Relaxed structures from a DFT study of Ta substituting for Si at the (211) twin boundary in C11b MoSi2

They can include metastable forms and reference structures, such as a clean host or a free molecule. Learned potentials proposed many of the starting structures, and made any amorphous part.

A periodic cell (Mo54Si107Ta), relaxed in r2SCAN with the first 27 atoms held:
162
Lattice="9.3072 3.9741 0 -2.8638 7.9482 0 0 0 25.7905" pbc="T T T"
Si 2.416 1.408 0
Mo 4.375 2.888 0
Si -0.39 4.099 0
Si 6.769 4.099 0
Si 4.564 5.382 0
Mo -0.637 6.862 0
Mo 6.523 6.862 0
Si 1.757 8.073 0
Si 6.712 9.357 0
Si 1.405 5.664 1.226
Si 8.564 5.664 1.226
Si 3.553 9.638 1.226
Mo 1.447 3.079 1.564
Mo 3.594 7.053 1.564
Mo 5.742 11.027 1.564
Si 3.587 4.451 1.991
Si -1.425 8.425 1.991
Si 5.735 8.425 1.991
Si 3.587 4.451 23.8
Si -1.425 8.425 23.8
Si 5.735 8.425 23.8
Mo 1.447 3.079 24.226
Mo 3.594 7.053 24.226
Mo 5.742 11.027 24.226
Si 1.405 5.664 24.564
Si 8.564 5.664 24.564
Si 3.553 9.638 24.564
Si 3.614 1.919 2.44
Si -1.397 5.894 2.44
Si 5.762 5.893 2.441
Mo 5.718 3.32 2.943
Mo 0.707 7.295 2.943
Mo 7.867 7.295 2.942
Si 0.692 4.713 3.42
Si 7.85 4.713 3.42
Si 2.839 8.686 3.421
Si 0.723 2.185 3.842
Si 2.871 6.158 3.842
Si 5.019 10.132 3.842
Mo 2.864 3.579 4.328
Mo -2.147 7.554 4.329
Mo 5.011 7.553 4.328
Si 5.005 4.989 4.822
Si -0.006 8.964 4.823
Si 7.154 8.963 4.822
Si 5.018 2.45 5.247
Si 0.009 6.425 5.246
Si 7.166 6.425 5.246
Mo 0 3.846 5.746
Mo 7.161 3.844 5.746
Mo 2.15 7.817 5.75
Si -0.003 1.266 6.205
Si 2.146 5.24 6.208
Si 4.294 9.213 6.207
Si 2.147 2.711 6.678
Si 4.295 6.68 6.675
Si 6.445 10.654 6.669
Mo 4.294 4.1 7.139
Mo -0.715 8.079 7.145
Mo 6.437 8.076 7.139
Si -0.718 5.494 7.635
Si 6.433 5.495 7.631
Si 1.427 9.464 7.625
Si -0.712 2.959 8.059
Si 6.444 2.955 8.058
Si 1.434 6.926 8.075
Mo 1.436 4.363 8.556
Mo 8.587 4.366 8.551
Mo 3.572 8.34 8.565
Si 1.419 1.794 9.026
Si 3.568 5.753 9.043
Si 5.716 9.738 9.029
Si 3.604 3.218 9.456
Si -1.414 7.201 9.451
Si 5.747 7.207 9.465
Mo -1.424 4.629 9.932
Mo 5.73 4.622 9.936
Mo 0.714 8.578 9.978
Si 7.816 6.037 10.42
Si 2.833 10.001 10.447
Si 0.671 6.052 10.513
Si 0.704 3.493 10.879
Si 7.849 3.496 10.878
Si 2.878 7.454 10.89
Mo 0.635 0.918 11.317
Mo 2.864 4.833 11.325
Mo 5.018 8.849 11.322
Si -2.14 6.262 11.638
Si 2.875 2.284 11.667
Si 5.047 6.25 11.672
Si -0.301 2.592 12.895
Si 4.7 3.818 12.896
Mo -0.073 5.069 12.895
Mo 7.073 5.062 12.895
Si 1.964 6.493 12.895
Si 6.834 7.835 12.896
Ta -0.297 7.852 12.895
Mo 2.138 9.038 12.895
Si 4.062 10.521 12.895
Si 2.875 2.284 14.124
Si 5.045 6.25 14.118
Si -2.141 6.262 14.151
Mo 0.634 0.918 14.473
Mo 2.862 4.832 14.465
Mo 5.017 8.848 14.468
Si 0.703 3.493 14.911
Si 7.848 3.496 14.912
Si 2.877 7.454 14.901
Si 0.67 6.052 15.277
Si 2.832 10.001 15.343
Si 7.815 6.037 15.37
Mo 0.713 8.578 15.813
Mo -1.425 4.629 15.858
Mo 5.729 4.622 15.853
Si 3.603 3.218 16.334
Si -1.415 7.201 16.339
Si 5.746 7.207 16.325
Si 3.567 5.753 16.747
Si 1.418 1.794 16.764
Si 5.715 9.738 16.761
Mo 1.435 4.363 17.234
Mo 8.586 4.366 17.239
Mo 3.571 8.339 17.225
Si -0.713 2.959 17.731
Si 6.444 2.954 17.732
Si 1.433 6.926 17.715
Si -0.719 5.494 18.155
Si 6.432 5.495 18.159
Si 1.427 9.464 18.166
Mo -0.715 8.079 18.646
Mo 4.293 4.1 18.651
Mo 6.436 8.076 18.651
Si 2.146 2.711 19.112
Si 4.295 6.68 19.116
Si 6.444 10.654 19.121
Si -0.003 1.266 19.585
Si 2.145 5.24 19.582
Si 4.293 9.213 19.583
Mo 0 3.846 20.044
Mo 7.161 3.844 20.044
Mo 2.149 7.817 20.041
Si 5.018 2.45 20.543
Si 0.008 6.425 20.544
Si 7.166 6.425 20.544
Si 5.005 4.989 20.968
Si -0.006 8.964 20.967
Si 7.154 8.963 20.968
Mo 2.864 3.579 21.463
Mo -2.147 7.554 21.462
Mo 5.012 7.553 21.463
Si 0.723 2.185 21.948
Si 2.871 6.158 21.948
Si 5.019 10.132 21.949
Si 0.691 4.713 22.37
Si 7.85 4.713 22.37
Si 2.839 8.686 22.369
Mo 5.718 3.32 22.848
Mo 0.707 7.295 22.848
Mo 7.866 7.295 22.848
Si 3.614 1.919 23.35
Si -1.397 5.894 23.349
Si 5.762 5.893 23.349

A periodic cell (Mo54Si107Ta), relaxed in r2SCAN with the first 27 atoms held:
162
Lattice="9.3072 3.9741 0 -2.8638 7.9482 0 0 0 25.7905" pbc="T T T"
Si 2.416 1.408 0
Mo 4.375 2.888 0
Si -0.39 4.099 0
Si 6.769 4.099 0
Si 4.564 5.382 0
Mo -0.637 6.862 0
Mo 6.523 6.862 0
Si 1.757 8.073 0
Si 6.712 9.357 0
Si 1.405 5.664 1.226
Si 8.564 5.664 1.226
Si 3.553 9.638 1.226
Mo 1.447 3.079 1.564
Mo 3.594 7.053 1.564
Mo 5.742 11.027 1.564
Si 3.587 4.451 1.991
Si -1.425 8.425 1.991
Si 5.735 8.425 1.991
Si 3.587 4.451 23.8
Si -1.425 8.425 23.8
Si 5.735 8.425 23.8
Mo 1.447 3.079 24.226
Mo 3.594 7.053 24.226
Mo 5.742 11.027 24.226
Si 1.405 5.664 24.564
Si 8.564 5.664 24.564
Si 3.553 9.638 24.564
Si 3.609 1.921 2.44
Si -1.402 5.895 2.439
Si 5.756 5.895 2.44
Mo 5.712 3.323 2.939
Mo 0.7 7.297 2.938
Mo 7.859 7.296 2.938
Si 0.683 4.716 3.416
Si 7.842 4.715 3.417
Si 2.831 8.69 3.417
Si 0.714 2.187 3.838
Si 2.862 6.163 3.839
Si 5.009 10.136 3.84
Mo 2.854 3.584 4.324
Mo -2.159 7.557 4.324
Mo 5.001 7.558 4.324
Si 4.992 4.994 4.821
Si -0.018 8.969 4.82
Si 7.14 8.968 4.818
Si 5.004 2.455 5.242
Si -0.007 6.431 5.242
Si 7.152 6.429 5.242
Mo -0.017 3.848 5.734
Mo 7.143 3.85 5.74
Mo 2.132 7.827 5.738
Si -0.021 1.27 6.199
Si 2.126 5.249 6.196
Si 4.274 9.222 6.204
Si 2.128 2.713 6.667
Si 4.275 6.692 6.669
Si 6.424 10.661 6.667
Mo 4.271 4.109 7.137
Mo -0.742 8.084 7.133
Mo 6.421 8.083 7.133
Si -0.748 5.502 7.618
Si 6.413 5.501 7.628
Si 1.401 9.484 7.632
Si -0.734 2.958 8.044
Si 6.419 2.964 8.058
Si 1.411 6.951 8.059
Mo 1.399 4.383 8.527
Mo 8.561 4.373 8.544
Mo 3.554 8.353 8.55
Si 1.408 1.798 9.043
Si 3.552 5.777 9.006
Si 5.687 9.742 9.029
Si -1.446 7.2 9.443
Si 3.549 3.24 9.478
Si 5.721 7.215 9.455
Mo -1.45 4.626 9.934
Mo 5.706 4.636 9.941
Mo 0.69 8.603 9.936
Si 7.805 6.03 10.431
Si 0.66 6.055 10.418
Si 2.77 10.012 10.463
Si 0.639 3.536 10.827
Si 7.822 3.486 10.873
Si 2.835 7.485 10.896
Mo 0.629 0.847 11.298
Mo 2.815 4.93 11.269
Mo 4.969 8.847 11.311
Si -2.157 6.245 11.658
Si 5.015 6.277 11.658
Ta 2.74 2.335 11.949
Si -0.261 2.57 12.888
Si 4.747 3.879 12.909
Mo -0.081 5.061 12.9
Mo 7.075 5.055 12.887
Si 1.893 6.531 12.908
Si -0.32 7.763 12.858
Si 6.825 7.817 12.854
Mo 2.098 9.007 12.939
Si 4.054 10.503 12.9
Si -2.093 6.251 14.115
Si 5.046 6.256 14.11
Si 2.922 2.246 14.35
Mo 0.75 0.891 14.439
Mo 2.849 4.828 14.457
Mo 5.021 8.831 14.462
Si 0.696 3.492 14.91
Si 7.904 3.488 14.883
Si 2.882 7.44 14.906
Si 7.856 6.013 15.329
Si 0.715 6.01 15.369
Si 2.86 9.98 15.351
Mo -1.401 4.62 15.85
Mo 5.751 4.608 15.83
Mo 0.768 8.562 15.916
Si -1.383 7.194 16.324
Si 5.774 7.195 16.317
Si 3.643 3.235 16.391
Si 3.595 5.749 16.748
Si 5.74 9.726 16.745
Si 1.449 1.773 16.771
Mo 1.457 4.352 17.246
Mo 8.615 4.361 17.218
Mo 3.609 8.325 17.235
Si -0.694 2.947 17.729
Si 6.473 2.947 17.73
Si 1.466 6.905 17.759
Si -0.707 5.485 18.158
Si 6.454 5.486 18.151
Si 1.453 9.455 18.182
Mo 6.459 8.067 18.648
Mo 4.317 4.096 18.665
Mo -0.704 8.064 18.661
Si 2.166 2.696 19.13
Si 4.316 6.673 19.119
Si 6.462 10.648 19.115
Si 0.014 1.258 19.584
Si 2.163 5.228 19.595
Si 4.312 9.205 19.585
Mo 0.015 3.837 20.046
Mo 7.178 3.84 20.04
Mo 2.167 7.811 20.053
Si 0.019 6.418 20.548
Si 7.179 6.42 20.542
Si 5.035 2.446 20.551
Si 5.021 4.987 20.977
Si 0.006 8.956 20.975
Si 7.164 8.958 20.968
Mo 2.876 3.574 21.468
Mo -2.139 7.548 21.466
Mo 5.023 7.55 21.465
Si 0.73 2.18 21.95
Si 5.028 10.13 21.949
Si 2.88 6.154 21.953
Si 0.698 4.709 22.372
Si 7.858 4.711 22.37
Si 2.847 8.684 22.375
Mo 5.726 3.32 22.85
Mo 7.872 7.293 22.848
Mo 0.713 7.293 22.851
Si 3.62 1.917 23.356
Si -1.393 5.891 23.353
Si 5.768 5.892 23.355

A periodic cell (Mo54Si107Ta), relaxed in r2SCAN with the first 27 atoms held:
162
Lattice="9.3072 3.9741 0 -2.8638 7.9482 0 0 0 25.7905" pbc="T T T"
Si 2.416 1.408 0
Mo 4.375 2.888 0
Si -0.39 4.099 0
Si 6.769 4.099 0
Si 4.564 5.382 0
Mo -0.637 6.862 0
Mo 6.523 6.862 0
Si 1.757 8.073 0
Si 6.712 9.357 0
Si 1.405 5.664 1.226
Si 8.564 5.664 1.226
Si 3.553 9.638 1.226
Mo 1.447 3.079 1.564
Mo 3.594 7.053 1.564
Mo 5.742 11.027 1.564
Si 3.587 4.451 1.991
Si -1.425 8.425 1.991
Si 5.735 8.425 1.991
Si 3.587 4.451 23.8
Si -1.425 8.425 23.8
Si 5.735 8.425 23.8
Mo 1.447 3.079 24.226
Mo 3.594 7.053 24.226
Mo 5.742 11.027 24.226
Si 1.405 5.664 24.564
Si 8.564 5.664 24.564
Si 3.553 9.638 24.564
Si 3.621 1.927 2.437
Si -1.391 5.9 2.439
Si 5.769 5.9 2.438
Mo 5.73 3.332 2.933
Mo 0.716 7.305 2.934
Mo 7.876 7.305 2.936
Si 0.701 4.725 3.421
Si 7.861 4.725 3.419
Si 2.848 8.697 3.42
Si 0.734 2.198 3.843
Si 2.882 6.168 3.84
Si 5.031 10.144 3.84
Mo 2.877 3.597 4.319
Mo -2.137 7.567 4.317
Mo 5.027 7.567 4.322
Si 5.021 5.009 4.816
Si 0.009 8.986 4.808
Si 7.17 8.98 4.82
Si 5.037 2.473 5.234
Si 0.024 6.445 5.246
Si 7.184 6.443 5.247
Mo 0.017 3.865 5.744
Mo 7.182 3.867 5.741
Mo 2.168 7.837 5.736
Si 0.017 1.292 6.203
Si 2.163 5.268 6.213
Si 4.316 9.234 6.198
Si 2.161 2.747 6.681
Si 4.317 6.703 6.671
Si 6.466 10.673 6.662
Mo 4.319 4.13 7.125
Mo -0.702 8.114 7.102
Mo 6.467 8.098 7.135
Si -0.683 5.52 7.639
Si 6.458 5.52 7.63
Si 1.465 9.505 7.562
Si -0.691 2.986 8.074
Si 6.477 2.985 8.054
Si 1.44 6.945 8.116
Mo 3.616 8.373 8.531
Mo 1.449 4.405 8.564
Mo 8.628 4.388 8.563
Si 1.448 1.845 9.039
Si 3.585 5.786 9.035
Si 5.731 9.752 9.041
Si -1.426 7.252 9.362
Si 3.641 3.282 9.452
Si 5.771 7.215 9.464
Mo 0.776 8.698 9.835
Mo -1.435 4.629 9.949
Mo 5.779 4.644 9.936
Si 2.871 10.029 10.414
Si 7.885 6.029 10.459
Si 2.888 7.472 10.841
Si 7.906 3.498 10.909
Si 0.742 3.56 10.903
Ta 0.463 6.34 10.906
Mo 0.779 0.898 11.343
Mo 2.919 4.866 11.341
Mo 4.999 8.834 11.319
Si 2.951 2.301 11.645
Si -2.127 6.255 11.746
Si 5.075 6.259 11.668
Si -0.261 2.511 12.901
Si 4.691 3.813 12.927
Mo 7.074 5.024 12.913
Mo 2.047 8.977 12.889
Si 4.009 10.482 12.883
Si 1.995 6.465 12.957
Si 6.819 7.766 12.952
Mo -0.084 4.97 13.065
Si -0.31 7.762 13.191
Si 2.847 2.244 14.114
Si -2.197 6.202 14.12
Si 5.005 6.208 14.127
Mo 0.663 0.848 14.508
Mo 2.828 4.8 14.501
Mo 4.941 8.798 14.475
Si 7.833 3.45 14.905
Si 2.839 7.427 14.942
Si 0.679 3.419 14.953
Si 2.795 9.963 15.342
Si 0.652 5.98 15.371
Si 7.804 5.989 15.357
Mo 0.689 8.543 15.828
Mo -1.464 4.587 15.873
Mo 5.703 4.583 15.853
Si 3.577 3.177 16.344
Si -1.454 7.155 16.348
Si 5.718 7.168 16.334
Si 1.396 1.742 16.774
Si 3.546 5.717 16.769
Si 5.685 9.698 16.759
Mo 3.546 8.306 17.248
Mo 1.408 4.325 17.254
Mo 8.559 4.33 17.25
Si -0.739 2.922 17.741
Si 6.422 2.924 17.737
Si 1.41 6.896 17.741
Si -0.748 5.461 18.171
Si 6.411 5.464 18.163
Si 1.403 9.434 18.171
Mo 4.271 4.071 18.659
Mo -0.736 8.046 18.66
Mo 6.415 8.046 18.662
Si 2.129 2.678 19.128
Si 4.276 6.654 19.125
Si 6.422 10.627 19.124
Si -0.022 1.24 19.59
Si 2.129 5.214 19.595
Si 4.275 9.19 19.591
Mo -0.015 3.822 20.052
Mo 7.143 3.822 20.052
Mo 2.133 7.795 20.052
Si 7.151 6.404 20.549
Si 5.004 2.43 20.55
Si -0.008 6.404 20.551
Si 4.993 4.972 20.973
Si -0.019 8.945 20.974
Si 7.139 8.946 20.972
Mo 2.854 3.564 21.468
Mo -2.158 7.538 21.467
Mo 5 7.538 21.469
Si 0.714 2.171 21.953
Si 2.862 6.146 21.954
Si 5.009 10.12 21.953
Si 0.683 4.702 22.375
Si 7.843 4.702 22.373
Si 2.831 8.676 22.374
Mo 7.859 7.285 22.85
Mo 5.711 3.311 22.85
Mo 0.7 7.285 22.851
Si 3.61 1.912 23.354
Si -1.402 5.886 23.353
Si 5.758 5.886 23.353

A periodic cell (Mo54Si107Ta), relaxed in r2SCAN with the first 27 atoms held:
162
Lattice="9.3072 3.9741 0 -2.8638 7.9482 0 0 0 25.7905" pbc="T T T"
Si 2.416 1.408 0
Mo 4.375 2.888 0
Si -0.39 4.099 0
Si 6.769 4.099 0
Si 4.564 5.382 0
Mo -0.637 6.862 0
Mo 6.523 6.862 0
Si 1.757 8.073 0
Si 6.712 9.357 0
Si 1.405 5.664 1.226
Si 8.564 5.664 1.226
Si 3.553 9.638 1.226
Mo 1.447 3.079 1.564
Mo 3.594 7.053 1.564
Mo 5.742 11.027 1.564
Si 3.587 4.451 1.991
Si -1.425 8.425 1.991
Si 5.735 8.425 1.991
Si 3.587 4.451 23.8
Si -1.425 8.425 23.8
Si 5.735 8.425 23.8
Mo 1.447 3.079 24.226
Mo 3.594 7.053 24.226
Mo 5.742 11.027 24.226
Si 1.405 5.664 24.564
Si 8.564 5.664 24.564
Si 3.553 9.638 24.564
Si 3.614 1.919 2.445
Si -1.396 5.893 2.442
Si 5.761 5.893 2.444
Mo 5.718 3.32 2.943
Mo 0.708 7.295 2.943
Mo 7.868 7.295 2.941
Si 0.693 4.714 3.422
Si 7.851 4.713 3.421
Si 2.84 8.687 3.425
Si 0.725 2.184 3.843
Si 2.872 6.159 3.847
Si 5.019 10.132 3.844
Mo 2.864 3.579 4.329
Mo -2.145 7.553 4.327
Mo 5.013 7.552 4.327
Si 5.005 4.989 4.828
Si -0.003 8.963 4.828
Si 7.155 8.964 4.824
Si 7.168 6.424 5.248
Si 5.018 2.449 5.255
Si 0.011 6.425 5.251
Mo 0.005 3.845 5.747
Mo 7.16 3.843 5.742
Mo 2.15 7.818 5.752
Si 0.001 1.266 6.207
Si 2.146 5.241 6.219
Si 4.294 9.212 6.21
Si 2.152 2.704 6.678
Si 4.294 6.679 6.681
Si 6.446 10.655 6.672
Mo 4.291 4.098 7.142
Mo -0.713 8.075 7.143
Mo 6.439 8.075 7.134
Si -0.721 5.493 7.632
Si 6.437 5.497 7.629
Si 1.424 9.465 7.66
Si -0.707 2.955 8.063
Si 6.446 2.954 8.062
Si 1.435 6.929 8.087
Mo 8.591 4.366 8.537
Mo 1.433 4.368 8.565
Mo 3.578 8.338 8.568
Si 1.434 1.786 9.043
Si 5.727 9.737 9.027
Si 3.567 5.758 9.05
Si 3.603 3.23 9.489
Si -1.405 7.202 9.464
Si 5.748 7.202 9.463
Mo -1.427 4.618 9.927
Mo 5.742 4.628 9.926
Mo 0.719 8.586 9.983
Si 7.825 6.03 10.428
Si 0.667 5.984 10.468
Si 2.835 10.017 10.46
Si 0.696 3.47 10.898
Si 7.864 3.499 10.857
Si 2.932 7.48 10.908
Mo 0.652 0.896 11.293
Mo 2.88 4.848 11.341
Mo 5.02 8.85 11.316
Si -2.173 6.228 11.641
Si 2.909 2.295 11.699
Si 5.045 6.232 11.674
Si -0.292 2.52 12.895
Si 4.705 3.831 12.895
Mo -0.244 4.938 12.895
Mo 7.075 5.053 12.895
Ta 1.487 6.722 12.895
Si 6.768 7.759 12.896
Si -0.659 7.851 12.896
Mo 2.247 9.147 12.895
Si 4.156 10.551 12.895
Si 2.908 2.295 14.092
Si -2.174 6.228 14.149
Si 5.045 6.232 14.117
Mo 2.879 4.848 14.45
Mo 0.651 0.896 14.497
Mo 5.02 8.85 14.474
Si 0.696 3.47 14.893
Si 7.864 3.499 14.934
Si 2.931 7.48 14.882
Si 0.667 5.985 15.322
Si 2.834 10.017 15.331
Si 7.824 6.03 15.362
Mo 0.719 8.586 15.806
Mo -1.428 4.618 15.863
Mo 5.741 4.628 15.864
Si 3.602 3.23 16.301
Si -1.406 7.202 16.327
Si 5.747 7.202 16.327
Si 1.434 1.786 16.747
Si 3.567 5.758 16.74
Si 5.727 9.737 16.763
Mo 1.432 4.368 17.225
Mo 3.577 8.338 17.222
Mo 8.59 4.366 17.253
Si -0.708 2.955 17.728
Si 6.446 2.954 17.728
Si 1.435 6.929 17.703
Si 1.423 9.465 18.131
Si -0.722 5.493 18.158
Si 6.436 5.497 18.162
Mo 4.291 4.098 18.649
Mo -0.713 8.075 18.647
Mo 6.439 8.075 18.656
Si 2.152 2.705 19.113
Si 4.294 6.679 19.109
Si 6.446 10.655 19.118
Si 0 1.266 19.584
Si 2.146 5.241 19.571
Si 4.294 9.212 19.58
Mo 0.005 3.845 20.043
Mo 7.16 3.843 20.048
Mo 2.15 7.818 20.038
Si 5.018 2.449 20.535
Si 0.01 6.425 20.539
Si 7.168 6.424 20.543
Si 5.005 4.989 20.962
Si -0.004 8.963 20.962
Si 7.154 8.964 20.967
Mo 2.865 3.579 21.461
Mo -2.145 7.553 21.464
Mo 5.013 7.553 21.463
Si 0.725 2.184 21.947
Si 2.871 6.159 21.943
Si 5.019 10.132 21.946
Si 0.693 4.714 22.368
Si 7.851 4.713 22.369
Si 2.84 8.687 22.365
Mo 5.718 3.32 22.848
Mo 0.708 7.295 22.847
Mo 7.868 7.295 22.849
Si 3.614 1.919 23.346
Si -1.396 5.893 23.348
Si 5.761 5.893 23.346

A slab (Mo54Si107Ta), relaxed in r2SCAN with the first 27 atoms held:
162
Lattice="9.3072 3.9741 0 -2.8638 7.9482 0 0 0 37.88" pbc="T T F"
Si 3.594 4.459 16.245
Si -1.418 8.433 16.245
Si 5.742 8.433 16.245
Mo 1.453 3.088 16.674
Mo 3.601 7.062 16.674
Mo 5.749 11.036 16.674
Si 1.408 5.668 17.004
Si 8.568 5.668 17.004
Si 3.556 9.642 17.004
Si 2.414 1.414 18.241
Mo 4.373 2.893 18.238
Si -0.395 4.103 18.222
Si 6.764 4.103 18.222
Si 4.562 5.388 18.241
Mo -0.639 6.867 18.238
Mo 6.521 6.867 18.238
Si 1.752 8.077 18.222
Si 6.71 9.362 18.241
Si 1.387 5.667 19.472
Si 8.547 5.667 19.472
Si 3.535 9.641 19.472
Mo 1.431 3.083 19.799
Mo 3.579 7.056 19.799
Mo 5.727 11.031 19.799
Si 3.576 4.454 20.228
Si -1.435 8.428 20.228
Si 5.724 8.428 20.228
Si 2.682 2.358 6.5
Si 4.83 6.332 6.5
Si 6.978 10.306 6.5
Mo 0.689 0.852 6.986
Mo 2.837 4.826 6.986
Mo 4.985 8.8 6.986
Si 0.677 3.493 7.382
Si 7.837 3.493 7.382
Si 2.825 7.467 7.382
Si 0.742 5.976 7.827
Si 7.902 5.976 7.827
Si 2.89 9.951 7.827
Mo -1.43 4.635 8.3
Mo 5.73 4.635 8.3
Mo 0.718 8.609 8.3
Si 3.605 3.22 8.678
Si -1.406 7.194 8.678
Si 5.753 7.194 8.678
Si 1.425 1.798 9.207
Si 3.573 5.772 9.207
Si 5.721 9.746 9.207
Mo 1.433 4.366 9.72
Mo 8.592 4.366 9.72
Mo 3.581 8.34 9.72
Si -0.712 2.965 10.15
Si 6.448 2.965 10.15
Si 1.436 6.939 10.15
Si -0.714 5.507 10.584
Si 6.445 5.507 10.584
Si 1.434 9.481 10.584
Mo 4.307 4.109 11.089
Mo -0.704 8.084 11.089
Mo 6.455 8.084 11.089
Si 2.161 2.71 11.557
Si 4.309 6.684 11.557
Si 6.457 10.659 11.557
Si 0.008 1.279 12.024
Si 2.155 5.253 12.024
Si 4.303 9.227 12.024
Mo 0.008 3.852 12.501
Mo 7.167 3.852 12.501
Mo 2.156 7.826 12.501
Si 5.029 2.456 12.981
Si 0.018 6.43 12.981
Si 7.177 6.43 12.981
Si 5.014 4.998 13.4
Si 0.003 8.972 13.4
Si 7.162 8.972 13.4
Mo 2.876 3.588 13.909
Mo -2.136 7.562 13.909
Mo 5.024 7.562 13.909
Si 0.733 2.193 14.389
Si 2.881 6.167 14.39
Si 5.029 10.141 14.389
Si 0.699 4.723 14.807
Si 7.859 4.723 14.807
Si 2.847 8.697 14.807
Mo 5.726 3.331 15.301
Mo 0.715 7.305 15.301
Mo 7.874 7.305 15.301
Si 3.62 1.927 15.789
Si -1.392 5.901 15.788
Si 5.768 5.901 15.789
Si 3.602 1.924 20.687
Si -1.409 5.898 20.686
Si 5.749 5.897 20.689
Mo 5.707 3.325 21.181
Mo 0.697 7.3 21.18
Mo 7.855 7.299 21.18
Si 0.681 4.718 21.666
Si 7.839 4.716 21.666
Si 2.828 8.692 21.668
Si 0.714 2.186 22.084
Si 2.862 6.162 22.086
Si 5.008 10.134 22.086
Mo 2.853 3.583 22.561
Mo -2.157 7.556 22.561
Mo 5.001 7.556 22.563
Si 4.99 4.994 23.08
Si -0.018 8.971 23.074
Si 7.141 8.969 23.072
Si 5.009 2.452 23.493
Si 0 6.429 23.488
Si 7.158 6.426 23.488
Mo -0.009 3.848 23.981
Mo 7.149 3.846 23.983
Mo 2.139 7.827 23.988
Si -0.01 1.269 24.453
Si 2.138 5.25 24.455
Si 4.283 9.22 24.462
Si 2.141 2.709 24.931
Si 4.282 6.684 24.928
Si 6.431 10.652 24.925
Mo 4.28 4.104 25.376
Mo -0.73 8.077 25.373
Mo 6.43 8.079 25.375
Si -0.719 5.504 25.851
Si 6.43 5.501 25.855
Si 1.416 9.484 25.881
Si -0.723 2.951 26.317
Si 6.425 2.956 26.334
Si 1.417 6.95 26.342
Mo 1.425 4.367 26.774
Mo 8.575 4.351 26.773
Mo 3.573 8.335 26.805
Si 1.423 1.776 27.289
Si 3.569 5.75 27.266
Si 5.714 9.733 27.298
Si -1.444 7.176 27.728
Si 5.716 7.194 27.738
Si 3.531 3.187 27.845
Mo -1.432 4.606 28.162
Mo 5.709 4.614 28.162
Mo 0.688 8.599 28.188
Si 0.703 6.045 28.682
Si 7.838 6.01 28.667
Si 2.812 9.998 28.708
Si 0.72 3.466 29.107
Si 7.869 3.462 29.184
Si 2.88 7.455 29.207
Mo 0.671 0.885 29.538
Mo 2.85 4.907 29.555
Mo 5.016 8.861 29.591
Si 5.029 6.235 30.039
Si -2.111 6.21 30.074
Si 4.915 3.731 30.543
Si -0.069 7.727 30.527
Si 7.183 7.698 30.492
Ta 2.577 2.415 30.694
Mo 0.028 5.053 30.895
Mo 7.12 5.088 30.89
Mo 2.12 9.057 30.952
Si -0.053 2.496 31.405
Si 1.975 6.579 31.401
Si 4.129 10.575 31.372
